Calculated properties

compound, symmetry, case, theory, result
rhombohedral PbBaF₂Br₂, "R3̄m, No. 166", same cell size and shape as BaPbF₂Cl₂, PBE, average distance from each atom to its closest neighbor 2.860 Å; mean distance between the bromine site and the 7 closest atoms 3.221 Å
SnSi3, P-4m2, +1.8% shear strain between [100] and [001], PBEsol, total energy per atom referenced to zero strain 1.327 meV/atom; shear stress 1.016 GPa